{"formula": "bare (10-10) β-Si3N4", "case": "surface Si atom (bonded to 3 N, and to Cl of the adsorbate; 0.5 Å above the adsorbate-free surface's top heavy atom; one of 2 alike) beside reacted AlCl3 (split into AlCl (on N) and 2 × Cl (on Si)), areal coverage of 0.76 per square nanometer", "xc": "r2SCAN+rVV10", "remark": "other products may be lower", "shortest Si–N bond length [Å]": 1.71, "length of the longest silicon–nitrogen bond [Å]": 1.78, "r(Si_surf–Cl_ads) [Å]": 2.03}
{"formula": "amorphous HfO2 film on amorphous Al2O3", "case": "Hf atom (bonded to 1 H at 1.90 Å and 5 O at 2.04 to 2.16 Å; bonded to the added H; 1.5 Å into the amorphous HfO2 from the interface) at an O vacancy with added H (charge +1; 0.5 Å into the amorphous HfO2 from the interface) in a stack", "xc": "PBEsol ΔSCF on HSE06 geometries", "remark": "atoms' shifts narrowly missed their lab check; one small model of the interface; includes a wider rearrangement of the stack; atoms move off their sites; the frozen core made Hf's shifts 21% too large in test molecules", "ΔEB(Hf 4f) relative to the same atom in the defect-free system [eV]": -0.08, "initial-state component of the Hf 4f CLS vs. the same atom in the defect-free cell [eV]": -0.05, "final-state term of ΔEB(Hf 4f) relative to the same atom in the defect-free model [eV]": -0.03}
{"formula": "Al3InP4", "sg": "No. 215", "case": "Au interstitial (Au_i), chemically ordered alloy", "xc": "DFT-HSE06", "shortest Au–P bond length, q = +1 [Å]": 2.30, "shortest Au–P bond length, q = 0 [Å]": 2.30, "shortest Au–P bond length, q = -1 [Å]": 2.31}
{"formula": "aminated m-HfO2(001) (3.8 μ-NH2 nm⁻², 3.8 μ-OH nm⁻²)", "case": "surface Hf atom (bonded to 5 O and N, and to F of the adsorbate; 1.2 Å below the adsorbate-free surface's top heavy atom) beside reacted HF (split into F (on Hf) and H (on N)), areal coverage of 0.95 per square nanometer", "xc": "r2SCAN+rVV10", "remark": "the surface is metastable, as it has a lower form; other products may be lower", "shortest Hf–O bond length [Å]": 2.00, "length of the longest hafnium–oxygen bond [Å]": 2.23, "length of the Hf–N bond [Å]": 2.38, "r(Hf_surf–F_ads) [Å]": 2.13}
{"formula": "amorphous In-Zn-O with In:Zn = 1:2", "case": "O atom (bonded to 2 In and 2 Zn; 2.88 Å from the defect) at an O vacancy (charge 0; the missing O was bonded to 3 In and 2 Zn; nearest metals Zn at 1.6 Å, In at 1.9 Å, In at 2.4 Å, Zn at 2.4 Å and In at 2.7 Å)", "xc": "HSE06 on r2SCAN geometries", "remark": "such values missed their lab check; a learned potential made the glass; includes a lasting rearrangement of the glass", "¹⁷O quadrupole coupling C_Q (eQV_zz/h) [MHz]": 3.54}
{"formula": "gaseous [GaF3]2", "case": "name: gallium trifluoride dimer", "xc": "binary-encounter-Bethe (BEB) theory on G0W0 levels//ωB97X-D3(BJ)", "remark": "not checked against measurements", "electron collisional ionisation rate coefficient in a Maxwellian plasma with kT_e = 2 eV [m³/s]": 2.2e-17, "electron collisional ionisation rate coefficient in a Maxwellian plasma with kT_e = 3 eV [m³/s]": 4.3e-16, "electron collisional ionisation rate coefficient in a Maxwellian plasma with kT_e = 5 eV [m³/s]": 5.3e-15, "electron collisional ionisation rate coefficient in a Maxwellian plasma with kT_e = 10 eV [m³/s]": 4.5e-14}
{"formula": "aqueous cleavage of the Ge-Ge bond of Ge(OGeH3)(GeH3)2-GeH3 (a cluster model of germanium under its native oxide) by F⁻", "case": "3 additional explicit water molecules, 1 M etchant, direct pathway without adduct formation", "xc": "PBE0-D3(BJ)/SMD//B3LYP-D4", "remark": "this method missed its lab check; the change with temperature is unreliable; ωB97M-V's barriers for Ge and SiGe are far above those from measured etch rates", "log10 of the Eyring rate constant per bond (s⁻¹) at 80 °C and 1 M etchant": -10.1}
{"formula": "gaseous isocyanic acid (HNCO)", "case": "N atom (bonded to H and C), single molecule in vacuum", "xc": "CCSD(T) with a fixed core hole on r2SCAN+rVV10 geometries", "ΔBE(N 1s) vs. gas-phase NH3 (reference N bonded to 3 H) [eV]": 0.82}
{"formula": "cubic ZnTe", "case": "C interstitial (C_i)", "xc": "DFT-HSE06", "remark": "a lower state may be missing; spin-orbit coupling matters here, and is left out; this method missed its lab check", "(2-/-) defect level above the top of the valence band [eV]": 1.77, "(2-/-) defect level below the bottom of the conduction band [eV]": 0.56}
{"formula": "Na atom inserted into amorphous MoN", "case": "relaxed from the largest voids, site-averaged", "xc": "PBEsol on r2SCAN geometries", "remark": "not checked against measurements; a learned potential made the glass; the glass settled further at some sites", "solution energy with bulk sodium as the reference state [eV]": 0.15}
{"formula": "amorphous-phase Ga2O3", "case": "O atom (neighbours Ga at 1.81 Å (which has 4 O), Ga at 1.84 Å (4 O), Ga at 2.03 Å (5 O)), pristine structure from quench run 7, 1 eV line broadening, absolute energy scale set by the measured peak of ZnO", "xc": "LAK with a full core hole on r2SCAN geometries", "remark": "not checked against measurements; a learned potential made the glass", "O K-edge XANES peak height (absolute cross section, peak 1 of 3) [Mb]": 0.96, "σ_abs at O K-edge peak 2 of 3 [Mb]": 0.76, "O K-edge absorption cross section at the 3rd of 3 peaks [Mb]": 0.69}
{"formula": "Ni3Si", "sg": "Pm-3m", "case": "interstitial Cd", "xc": "RPBE on r2SCAN geometries", "remark": "not checked against measurements; it pushes an atom of Ni off its site", "E_sol(Cd) vs. bulk Cd [eV]": 4.75}
{"formula": "pristine Al(111)", "case": "band of the antisymmetric N-C stretch of CH3 bonded to N (mixed with the rock of CH3 bonded to N; the higher in wavenumber of 2 such; one mode per cell) at the reacting site after the step SiMe3* → SiMe2* + Me* (earlier: SiMe3(NMe2) dissociates at its bond to NMe2), 1.1 nm² per periodic cell", "xc": "DFT-PBEsol", "remark": "the product may have lower forms", "⟨d⟩ of the stretching bonds [Å]": 1.470}
{"formula": "an O vacancy with added N near the interface of amorphous Hf0.5Zr0.5O2 on amorphous SiO2", "case": "1.2 Å into the amorphous Hf0.5Zr0.5O2 from interface 1", "xc": "DFT-HSE06", "remark": "one site in one model; a nearby site is lower; a lower state of another sort isn't counted; a lower structure may be missing; the defect moves or rebonds away from this site; includes a wider rearrangement of the stack; its depth differs with its charge; not checked against measurements", "detachment energy of nitrogen as a free atom, with the charge state staying at +2 [eV]": 2.40}
{"formula": "rutile SnO2", "case": "S-for-O substitution (S_O), total spin moment of 0 μB in the +6 charge state and 1 μB in the +5 charge state, with a metastable structure in the +5 charge state", "xc": "DD-r2SCAN", "remark": "it has rearranged away from the named sites; one charge is never the lowest (negative U); the same atoms are lower as another defect; an unsure charge correction; from an extrapolated curve; such values missed their lab check", "reorganization energy in charge state +5, from the optimized geometry of charge state +6 [eV]": 2.82}
{"formula": "tetragonal GeO2", "case": "complex formed by a Si-for-Ge substitution and a vacancy on the O sublattice (Si_Ge–V_O), defect charge +2, point group C2v", "xc": "DFT-r2SCAN", "d_min(Si–O) at the defect [Å]": 1.658, "net spin magnetic moment [μB]": 0}
{"formula": "Zn7MgSe8", "sg": "No. 216", "case": "Na-for-Zn substitution (Na_Zn), ordered alloy, 24g site, 4 Se nearest neighbours at a mean 2.46 Å, under the growth conditions most favourable to the defect, Δμ_Na = -1.96 eV, Δμ_Zn = -1.66 eV", "xc": "r2SCAN with HSE06 band edges", "remark": "not checked against measurements", "E_f(q = +1, EF = E_VBM) [eV]": 1.94, "E_f(q = 0, EF = E_VBM) [eV]": 1.48, "E_f(q = -1, EF = E_VBM) [eV]": 1.87, "E_form (EF at midgap) [eV]": 0.62}
{"formula": "non-polar orthorhombic (Pbcn) HfO2 with C on 3.12% of the anion sites and compensating vacancies on 3.12% of the O sites", "case": "no external stress, supercell composition Hf32C2O60", "xc": "r2SCAN+rVV10", "remark": "not checked against measurements", "energy difference from the polar Pca2_1 phase, E − E(Pca2_1) [meV per formula unit]": 105.3}
{"formula": "dissociation of adsorbed MoOCl4 into adsorbed MoOCl3 and Cl on the O-covered, Si-terminated Mo3Si(110) surface (14.8 O nm⁻²)", "case": "slab cell with a surface area of 1.35 nm²", "xc": "r2SCAN+rVV10//rev-vdW-DF2", "remark": "the same calculation in rev-vdW-DF2 missed its lab check on clean surfaces' barriers; the layer has a lower arrangement that the search missed; the surface itself rearranges; the layer rearranges into a higher form than its reference, and a lower one may exist; any barrier to entering the layer is left out", "apparent activation energy relative to the gas-phase reactant [eV]": -0.60}
{"formula": "adsorbate-free Y2O3(111) (bixbyite)", "case": "reaction YCl3(py)2* + 3 H* (on O) → Y vacancy holding 3 H + YCl3(py)2(g) (py = pyridine) at a top Y atom (originally bonded to 5 O), 1.94 nm² slab cell", "xc": "HSE06-D3(BJ)//r2SCAN+rVV10", "remark": "not checked against measurements; a state may be metastable", "energy cost of releasing the etch product from the surface into the gas phase [eV]": 6.17}
{"formula": "amorphous Ga-Zn-O with Ga:Zn = 1:1", "case": "O atom (bonded to 3 Ga; 2.81 Å from the defect) at an O vacancy (charge 0; the missing O was bonded to 2 Ga and 1 Zn; nearest metals Ga at 1.7 Å, Zn at 1.9 Å, Ga at 2.9 Å, Ga at 3.0 Å and Ga at 3.6 Å)", "xc": "DFT-r2SCAN", "remark": "such values missed their lab check; a learned potential made the glass; includes a lasting rearrangement of the glass", "¹⁷O quadrupole coupling C_Q (eQV_zz/h) [MHz]": 5.63, "asymmetry ηQ of the quadrupole coupling tensor": 0.08}
{"formula": "rhombohedral TiBaO3", "case": "Ru-for-Ti substitution (Ru_Ti), Δμi = 0 for all elements, relative to the elemental phases", "xc": "DFT-HSE06", "remark": "a hybrid suits this metal reservoir poorly; not checked against measurements", "E_f(q = 0, EF = E_VBM) [eV]": 6.83, "E_f(q = -1, EF = E_VBM) [eV]": 9.29, "E_f(q = -2, EF = E_VBM) [eV]": 12.13}
{"formula": "a-In–Ga–Zn–O with cation ratio In:Ga:Zn = 1:1:2", "case": "Zn atom (bonded to 4 O at 1.90 to 2.28 Å), quenched structure 8, no defects", "xc": "LAK on r2SCAN geometries", "remark": "such values missed their lab check; a learned potential made the glass", "⁶⁷Zn quadrupolar coupling constant C_Q [MHz]": 36.4}
{"formula": "initially clean buckled-dimer Si(100)-p(2×2) with 10.2 Cl atoms added per nm²", "case": "one impact of a neutral 25 eV H atom, incident along the surface normal, aim point 0.1 Å from the topmost Si, trajectory 1.85 Å from Cl (1.0 Å above the top) and 0.10 Å from a top Si, T = 0 K, depth measured down from the topmost host atom (negative above)", "xc": "r2SCAN molecular dynamics", "remark": "the pseudopotentials make the closest collision's repulsion too low; one trajectory, not a mean", "distance between the projectile and the closest atom at time 0.1 fs [Å]": 3.00, "distance between the projectile and the closest atom at time 1 fs [Å]": 2.53, "distance between the projectile and the closest atom at time 2 fs [Å]": 2.14, "distance between the projectile and the closest atom at time 2.9 fs [Å]": 1.51, "distance between the projectile and the closest atom at time 3.9 fs [Å]": 0.89, "distance between the projectile and the closest atom at time 4.6 fs [Å]": 0.70}